formula	space group	system	expt.	functional	computed direct band gap [eV]
4H-tin disulfide	P63mc, no. 186	(0001) plane strained biaxially by +4.5%, remaining dimensions unchanged	unstrained SnS2 (CdI2 type (C6), P-3m1): smallest direct gap = 2.88 eV (direct transition, optical absorption)	PBEsol+D3	0.951